Simulation summary

formula	symmetry	case	functional	remark	highest zone-center phonon frequency [cm⁻¹]
BiCuTe	Pmn2<sub>1</sub>	-	SevenNet-0 (machine-learned potential)	doubtful: it relaxed to a cell whose proportions differ from the given one's by over 8%; without LO-TO splitting	140
Ag<sub>3</sub>CaGa<sub>2</sub>	Cmmm	(001) in-plane biaxial strain of -2%	PBEsol	without LO-TO splitting	253
As<sub>2</sub>Ga<sub>3</sub>In<sub>2</sub>N<sub>3</sub>	R3m	-	MACE-MPA-0 (machine-learned potential)	without LO-TO splitting	581
InIr<sub>5</sub>	P-62m	-	PET-OMAD-S (machine-learned potential)	without LO-TO splitting	203